{"formula": "amorphous InGaZnO4 of low density (5.24 g/cm³)", "case": "O atom (bonded to 2 Ga and 2 Zn; 3.80 Å from the defect) at an O vacancy (charge 0; the missing O was bonded to 2 In and 2 Zn; nearest metals In at 1.7 Å, Zn at 1.9 Å, In at 2.1 Å, Zn at 2.1 Å and Ga at 3.4 Å)", "xc": "HSE06 on r2SCAN geometries", "remark": "such values missed their lab check; a learned potential made the glass", "oxygen-17 quadrupolar coupling C_Q [MHz]": -3.04}